Calculated properties

compound  space group  method  remark  heat of formation [eV/atom]  observed
trigonal TlBiCl<sub>6</sub>  P312  r2SCAN+D3(BJ)  -  -1.05  -
In6As5Sb  P3m1  LAK  doubtful: it includes the strain energy of another functional's geometry  -0.39  -
HfTaTi2N4  Cmmm  TM  -  -1.65  -
hexagonal Nb<sub>4</sub>B<sub>2</sub>SnSe  P-6m2  LDA  -  -0.66  -
monoclinic C2S  P2<sub>1</sub>/m  PBEsol  -  -3.11  Ca2SiO4 (β (larnite), P21/c): formation enthalpy -2255 kJ/mol (298.15 K)
orthorhombic Cd<sub>2</sub>Hg<sub>2</sub>SeTe<sub>3</sub>  Pmm2  r2SCAN  -  -0.40  -
Ge2Bi2S5  R3m  rVV10  -  -0.41  -
trigonal Zn<sub>6</sub>SeO<sub>5</sub>  P31m  HSE06  doubtful: it includes the strain energy of another functional's geometry  -1.37  -
orthorhombic CaLaPdCu  Amm2  TPSS  doubtful: it includes the strain energy of another functional's geometry  -0.39  -
hexagonal NbAl<sub>5</sub>  P6<sub>3</sub>22  LDA  doubtful: it includes the strain energy of another functional's geometry  -0.21  -
triclinic NaCuHgSnSSe<sub>3</sub>  P1  LDA  -  -0.44  -
orthorhombic Sr<sub>2</sub>PdO<sub>4</sub>  Cmmm  WC  -  -2.00  -
tetragonal LaRhSi<sub>3</sub>  I4mm  r2SCAN-L  -  -0.77  -
rhombohedral Ag<sub>4</sub>SrSb<sub>2</sub>  R-3m  PBEsol  -  -0.32  -
Ag2NaTa3O9  P-3m1  MACE-MPA-0+D3(BJ) (machine-learned potential)  -  -2.38  -
triclinic BaAg<sub>2</sub>SnS<sub>3</sub>Se  P1  r2SCAN  -  -0.93  -
monoclinic In<sub>6</sub>Bi<sub>3</sub>Pt  Cm  HSE06  -  -0.12  -
tetragonal KAlS<sub>2</sub>  I-42d  r2SCAN+rVV10  -  -1.53  -
tetragonal WPd<sub>2</sub>  I4/mmm  optB86b-vdW  doubtful: it includes the strain energy of another functional's geometry  0.07  -
In5N2PAs2  Cm  r2SCAN  -  -0.13  -
orthorhombic Ti<sub>3</sub>Ir<sub>2</sub>AgGaAl<sub>2</sub>  Amm2  HSE06  -  -0.71  -
tetragonal RhCu  P4/nmm  LAK  -  0.02  -
tetragonal TaRh  P4/mmm  r2SCAN  -  -0.49  -
K2TiTaO6  Fm-3m  SCAN+rVV10  -  -2.79  -
trigonal MnBiSbO<sub>6</sub>  P312  rMS-RPBEl  -  -1.04  -
monoclinic Ba<sub>2</sub>CN<sub>2</sub>BrCl  Cm  r2SCAN  -  -1.78  -
rhombohedral SrIrCuZn  R3m  PET-OMAD-S (machine-learned potential)  -  -0.18  -
tetragonal Sc<sub>2</sub>TiInO  P4/mmm  HSE06  -  -1.42  -
tetragonal SrAg<sub>2</sub>P  I-4m2  HSE06  doubtful: it includes the strain energy of another functional's geometry  -0.41  -
Cs2ThAu2Se4  C2/m  PBEsol  -  -1.06  -
HfZrTiTe3S3  P1  r2SCAN+rVV10  doubtful: it includes the strain energy of another functional's geometry  -1.34  -
Zr7In  Fm-3m  WC  doubtful: it includes the strain energy of another functional's geometry  -0.07  -